Computed values

- AuCoFe2(1 1 0) surface (space group Pmmm, #47), 6.4 Å thick film: DFT-PBEsol specific surface energy 1.92 J m-2
- WMoS3Se (space group Cm), Re substituting for Mo (next to 5 S and 1 Se), 1 in 4: r²SCAN+D3(BJ) unit cell dimension a 25.71 Å, b-axis length 3.202 Å, lattice parameter c 5.536 Å, average bond length at the dopant site (6 nearest neighbors) 2.414 Å, volume change per atom -0.063 %
- ReMo3S8 (space group Pmm2, #25), Cl substitutional on S (site 4 of 4), 6.25% Cl doping: optB88-vdW (remark: doubtful: the average over energy may be far from the value at the Fermi level itself, and can even change the other way) DOS near EF (about ±0.4 eV) 0.358 states/eV per atom
- GeSi5 (space group P2/m, #10), Al substitutional on Ge, sublattice concentration 1/4: DFT-PBE calculated widest band gap in the vicinity of the Fermi level 0.339 eV, calculated highest occupied to lowest unoccupied eigenvalue gap 0.000 eV
- CaF2-type nickel disilicide(1 1 0) surface, 7.6 Å thick film: DFT-PBE (remark: doubtful: it includes the strain energy of another functional's geometry) specific surface energy 1.13 J m-2
- AlN (space group F-43m), (110) surface, 9.3 Å film: DFT-r2SCAN (remark: doubtful: it includes the strain energy of another functional's geometry) specific surface energy 2.53 J m-2
- ordered Zr0.5Ti0.5O2 (space group I-4m2, #119), Sc substitutional on Ti, (001)-oriented, in-plane biaxial strain of -1%, 1 of 5 sites doped: PET-OMat-S+D3(BJ) (machine-learned potential) substitutional energy 0.50 eV
- GeBi2Sb2Te7 (space group P3m1, #156), neutral Te on the Bi site (site 2 of 2), 36-atom host supercell: optB86b-vdW calculated widest band gap in the vicinity of the Fermi level 0.237 eV, calculated highest occupied to lowest unoccupied eigenvalue gap 0.000 eV
- Al4NiPt2Co (space group Amm2, #38), at a (001) biaxial strain of +1.5%, indices referred to the ordered structure's axes: DFT-PBE DOS near EF (about ±0.4 eV) 0.494 states/eV per atom
- Pb4SnSe5 (space group I4/mmm): DFT-PBEsol bulk modulus B 54 GPa
- GaIn2AlO6 (space group P-6m2, #187), Sn substitutional on In, sublattice concentration 1/6: DFT-PBE unit cell dimension a 3.329 Å, lattice parameter c 12.25 Å, average bond length at the dopant site (6 nearest neighbors) 2.137 Å, volume change per atom 1.265 %
- Zr3CN (space group R3c, #161), S substitutional on C, 12.5% S doping: DFT-PBEsol DOS near EF (about ±0.4 eV) 0.574 states/eV per atom